lanthanum iron antimonide (LaFeSb₃) (Pbcm) by r²SCAN -> largest atomic magnetic moment 2.81 μ_B, magnetisation μ_0M 0.00 T, absolute spin polarisation at the Fermi level 0.0 %, energy advantage of parallel spin alignment over the best alternative arrangement -62 meV per magnetic atom
osmium telluride (Os₃Te₈) (R3̄) by r²SCAN -> cell volume per atom 25.0 Å3/atom